First-principles data

formula & symmetry & case & experiment & functional & remark & me* [m_e] \\
\hline
anatase titanium dioxide & #141 & - & electron mass = 1 m_e (anatase, single crystal) & GGA-PBEsol & - & 0.56 \\
Ti3Si3N8 & #174 & - & - & r²SCAN & - & 1.18 \\
ZrGeSi2O8 & #12 & biaxial ε∥ = +0.8%, (001) plane & - & r²SCAN & - & 1.13 \\
In3GaSe3S & #156 & - & - & revPBE+D3(BJ) & - & 0.10 \\
ordered AlP0.8As0.2 & #44 & -3% [100] uniaxial strain, lateral dimensions fixed & - & WC & doubtful & 0.32 \\
α-Ga4GeO8 & #12 & applied [010]–[001] shear of +2.25% & - & GGA-PBEsol & - & 0.26 \\
barium tellurate (BaTeO4) & #216 & - & - & GGA-PBEsol & - & 0.35 \\
Cs2NaAlCl6 & #225 & biaxial ε∥ = -2%, (001) plane & - & PBE+D3(BJ) & - & 0.44 \\
HgZn5Te6 & Pm & - & - & rSCAN & - & 0.09 \\
Si2SSe3 & C2 & - & - & GGA-PBEsol & - & 0.49 \\
BaSrHf2O6 & #123 & uniaxial [110] strain of -1% & - & GGA-PBE & doubtful: the cells may differ in a second way, such as a distortion that only some of them made, so their differences needn't come from the stated change & 0.50 \\
Ba3HfTi2O9 & #25 & biaxial ε∥ = -1.2%, (100) plane & - & r²SCAN & - & 0.94 \\
ordered Mg0.25Zn0.75Cl2 & #71 & - & - & r²SCAN & - & 0.39 \\
Sc4AlGaN6 & #12 & - & - & r²SCAN & - & 0.38 \\
Ta2O5 & Pmmn & +1.5% uniaxial strain along [001], other dimensions held & - & GGA-PBEsol & - & 0.47 \\
Ba3ZrTi2O9 & #38 & - & - & TPSS & - & 0.80 \\